Compound, System, Theory, Remark, Result
bilayer of BiTeBr (Te-Bi-Br from the bottom) on BiTeBr (Br-Bi-Te from the bottom) in AcB CaB stacking, "sites lettered from the bottom, anions in capitals", r2SCAN+rVV10, not checked against measurements, valence band maximum at the Γ point with respect to the top-surface vacuum level -6.365 eV; layer-projected weight of the valence band maximum (VBM) on layer 1 from the bottom 50 %; layer-projected weight of the valence band maximum (VBM) on layer 2 from the bottom 50 %; vacuum-aligned CBM at the Gamma point (top-side vacuum reference) -4.860 eV; fraction of the CBM probability density in layer 1 from the bottom 54 %; fraction of the CBM probability density in layer 2 from the bottom 46 %
monolayer HfS₂ supported by a polar CuGaP₂Se₆ monolayer, "√3×√3 on 1×1 cells, rotated by 30°, the polar layer strained to fit, the polar layer's dipole away from HfS2, which lies on its side without the Cu", rev-vdW-DF2, not checked against measurements, valence-band maximum (VBM) vs. vacuum above the slab -5.838 eV; conduction band minimum relative to the top vacuum level -5.356 eV
"SnSSe(S-Sn-Se)/ZrS₂ in AbC AbC stacking, SnSSe on top and its atoms listed from the bottom", "sites lettered from the bottom, anions in capitals, strained to a common lattice", optB86b-vdW, not checked against measurements, valence-band maximum (VBM) vs. vacuum above the slab -5.966 eV; conduction band minimum relative to the top vacuum level -5.273 eV
α-In₂Se₃-like monolayer Al₂Se₃, "relaxed from a polar start, fourfold metal below and sixfold above", PBEsol with spin-orbit coupling, not checked against measurements; another form is lower than the polar one, valence band maximum at the Γ point with respect to the top-surface vacuum level -6.389 eV; CBM at M vs. vacuum (top surface) -4.901 eV
a bilayer of α-In2Se3-type In2S3 (fourfold side up) on α-In2Se3-type In2S3 (fourfold side down) in AbBcA BaCcB stacking, "under a vertical pressure of 4 GPa, sites lettered from the bottom, anions in capitals", r2SCAN+rVV10, "not checked against measurements; a layer's own planes slip at some shifts, so it may keep its form only by symmetry", VB maximum position w.r.t. the vacuum above the slab (at 0.39 of the Γ→K segment) -5.297 eV; layer-projected weight of the valence band maximum (VBM) on layer 1 from the bottom 50 %; layer-projected weight of the valence band maximum (VBM) on layer 2 from the bottom 50 %; vacuum-aligned CBM at the Gamma point (top-side vacuum reference) -4.178 eV; fraction of the CBM probability density in layer 1 from the bottom 52 %; fraction of the CBM probability density in layer 2 from the bottom 48 %
"2L WSSe (SWSe–SeWS, AbA BcB stacking)", "under a vertical pressure of 2 GPa, sites lettered from the bottom, anions in capitals", optB86b-vdW, not checked against measurements, valence-band maximum (VBM) vs. vacuum above the slab -5.784 eV; conduction band minimum relative to the top vacuum level -4.433 eV
antiparallel bilayer of WGe2N4 in AbBcBbA BaAcAaB stacking, "sites lettered from the bottom, anions in capitals", rev-vdW-DF2 with spin-orbit coupling, not checked against measurements, VB maximum position w.r.t. the vacuum above the slab (at 0.09 of the Γ→K segment) -5.462 eV; layer-projected weight of the valence band maximum (VBM) on layer 1 from the bottom 50 %; layer-projected weight of the valence band maximum (VBM) on layer 2 from the bottom 50 %; K-point conduction-band minimum (CBM) measured from the upper-surface vacuum level -4.283 eV; fraction of the CBM probability density in layer 1 from the bottom 50 %; fraction of the CBM probability density in layer 2 from the bottom 50 %
bilayer of HfSSe (S-Hf-Se from the bottom) on HfSSe (Se-Hf-S from the bottom) in AcB CbA stacking, "sites lettered from the bottom, anions in capitals", DFT (LDA), not checked against measurements, valence-band maximum (VBM) vs. vacuum above the slab -5.795 eV; conduction band minimum relative to the top vacuum level -5.510 eV
5L-MoSe₂ in the AbA/BcB/AbA/CaC/AbA stacking configuration, "sites lettered from the bottom, anions in capitals", r2SCAN+rVV10, not checked against measurements, valence band maximum at the Γ point with respect to the top-surface vacuum level -5.216 eV; layer-projected weight of the valence band maximum (VBM) on layer 1 from the bottom 10 %; layer-projected weight of the valence band maximum (VBM) on layer 2 from the bottom 42 %; layer-projected weight of the valence band maximum (VBM) on layer 3 from the bottom 35 %; layer-projected weight of the valence band maximum (VBM) on layer 4 from the bottom 12 %; layer-projected weight of the valence band maximum (VBM) on layer 5 from the bottom 2 %
bilayer of GaSe-type GaInS2 (S-Ga-In-S from the bottom) in AbbA BaaB stacking, "sites lettered from the bottom, anions in capitals", HSE06 on r2SCAN+rVV10 geometries, not checked against measurements, VB maximum position w.r.t. the vacuum above the slab (at 0.21 of the Γ→K segment) -6.995 eV; layer-projected weight of the valence band maximum (VBM) on layer 1 from the bottom 22 %; layer-projected weight of the valence band maximum (VBM) on layer 2 from the bottom 78 %; vacuum-aligned CBM at the Gamma point (top-side vacuum reference) -4.663 eV; fraction of the CBM probability density in layer 1 from the bottom 86 %; fraction of the CBM probability density in layer 2 from the bottom 14 %
6L WSe₂ with AbA-BcB-CaC-AbA-CaC-BcB stacking, "sites lettered from the bottom, anions in capitals", r2SCAN+rVV10, not checked against measurements, valence band maximum at the Γ point with respect to the top-surface vacuum level -4.993 eV; layer-projected weight of the valence band maximum (VBM) on layer 1 from the bottom 1 %; layer-projected weight of the valence band maximum (VBM) on layer 2 from the bottom 7 %; layer-projected weight of the valence band maximum (VBM) on layer 3 from the bottom 26 %; layer-projected weight of the valence band maximum (VBM) on layer 4 from the bottom 41 %; layer-projected weight of the valence band maximum (VBM) on layer 5 from the bottom 22 %
an α-In2Se3-type monolayer of In2Te3, "relaxed from a polar start, fourfold metal below and sixfold above", DFT (LDA), not checked against measurements; another form is lower than the polar one, valence-band maximum (VBM) vs. vacuum above the slab -5.622 eV; conduction band minimum relative to the top vacuum level -4.964 eV
0°-aligned GeI₂ van der Waals bilayer with no lateral offset (AbC AbC), "sites lettered from the bottom, anions in capitals", DFT (LDA), not checked against measurements, valence-band maximum (VBM) vs. vacuum above the slab -5.775 eV; conduction band minimum relative to the top vacuum level -3.888 eV
"PtSSe monolayer on a GaS monolayer in AbbA BcA stacking, with PtSSe ordered Se-Pt-S from the bottom", "sites lettered from the bottom, anions in capitals, strained to a common lattice", rev-vdW-DF2 with spin-orbit coupling, not checked against measurements, valence band maximum at 0.27 of the way from Γ to M relative to the upper vacuum level -6.426 eV; layer-projected weight of the valence band maximum (VBM) on layer 1 from the bottom 4 %; layer-projected weight of the valence band maximum (VBM) on layer 2 from the bottom 96 %; lowest conduction-band energy referred to the vacuum above (at 0.46 of the way from the zone centre to M) -5.039 eV; fraction of the CBM probability density in layer 1 from the bottom 5 %; fraction of the CBM probability density in layer 2 from the bottom 95 %
4-layer GaSe slab in the AbbA/CaaC/AbbA/BaaB stacking order, "sites lettered from the bottom, anions in capitals", DFT (LDA), not checked against measurements, valence-band maximum (VBM) vs. vacuum above the slab -5.342 eV; conduction band minimum relative to the top vacuum level -4.141 eV
an antiparallel bilayer of CdCl2 on SnSe2 in AbC AcB stacking, "sites lettered from the bottom, anions in capitals, strained to a common lattice", DFT (LDA), not checked against measurements, valence-band maximum (VBM) vs. vacuum above the slab -5.993 eV; conduction band minimum relative to the top vacuum level -5.290 eV